First-principles data

Calculations on KZn2PS (I4mm) (gap: G0W0, wavelength: 589, thickness: 500) with r2SCAN with independent particles and G0W0's gap, at long wavelengths yield a n(0) (IPA) of 2.36 and an independent-particle birefringence Δn in the long-wavelength limit of 0.133.
With r2SCAN with independent particles and HSE06's gap, at long wavelengths, we obtain for YBeScO4 (Pnma) (gap: HSE06, wavelength: 589, thickness: 500) a n(0) (IPA) of 1.86 and an independent-particle birefringence Δn in the long-wavelength limit of 0.051.
Calculations on V2O3 (P21/m) (gap: HSE06, wavelength: 589, thickness: 500) with r2SCAN+U with independent particles and HSE06's gap, at long wavelengths yield a n(0) (IPA) of 2.13 and an independent-particle birefringence Δn in the long-wavelength limit of 0.315.
Calculations on SrAgTeF (P4/nmm) (gap: G0W0, wavelength: 450, thickness: 500) with r2SCAN with independent particles and G0W0's gap, at long wavelengths yield a n(0) (IPA) of 2.39 and an independent-particle birefringence Δn in the long-wavelength limit of 0.006.